Calculated properties

With r2SCAN, we obtain for CaNO2Ta [Pmc21] a lattice thermal conductivity κa at 300 K from r2SCAN BTE calculations of 4.13 W m⁻¹ K⁻¹, a κL along b at 300 K (r2SCAN, phonon BTE) of 3.34 W m⁻¹ K⁻¹, a lattice contribution to the c-axis thermal conductivity at 300 K from Boltzmann transport theory at the r2SCAN level of 4.22 W m⁻¹ K⁻¹, a phonon MFP at 50% of cumulative κL at 300 K from the Boltzmann transport equation with r2SCAN of 18.7 nm, an average lattice thermal conductivity κL at 300 K without isotope scattering (Boltzmann transport equation, r2SCAN) of 3.92 W m⁻¹ K⁻¹ and a relative weight of four-phonon processes in the scattering of heat-conducting phonons at 300 K (r2SCAN Boltzmann transport) of 7.5 %.

With r2SCAN+rVV10, we obtain for Ag2BeGeS4 [I-4] a lattice thermal conductivity κa at 300 K from r2SCAN BTE calculations of 1.14 W m⁻¹ K⁻¹, a κL along b at 300 K (r2SCAN, phonon BTE) of 1.14 W m⁻¹ K⁻¹, a lattice contribution to the c-axis thermal conductivity at 300 K from Boltzmann transport theory at the r2SCAN level of 0.87 W m⁻¹ K⁻¹, a phonon MFP at 50% of cumulative κL at 300 K from the Boltzmann transport equation with r2SCAN of 7.1 nm, an average lattice thermal conductivity κL at 300 K without isotope scattering (Boltzmann transport equation, r2SCAN) of 1.06 W m⁻¹ K⁻¹ and a relative weight of four-phonon processes in the scattering of heat-conducting phonons at 300 K (r2SCAN Boltzmann transport) of 33.3 %.

With r2SCAN, we obtain for GeMo2O8 [P2/c] a calculated min. direct gap of 2.94 eV.

Calculations on the (02-21) face of LiO3Ta [R-3c] with r2SCAN yield a surface energy per unit area of 1.29 J m-2.